PBEsol ΔSCF on r2SCAN+rVV10 geometries gives a surface Hf atom (bonded to 6 O, and to O of the adsorbate; 1.1 Å below the adsorbate-free surface's top heavy atom) beside the adsorbed product of the step O-H* + MoO2Cl2 → O-MoO2Cl* + HCl on monoclinic HfO2(001) hydroxylated to 7.6 bridged OH groups/nm² (coverage 0.95 per nm²) (remark: its lab check passed, but had no case like this; the product may have lower forms; less sure for a transition metal in a compound) a core-level Hf 4f7/2 binding-energy shift (relative to the substrate's own line) of -0.13 eV.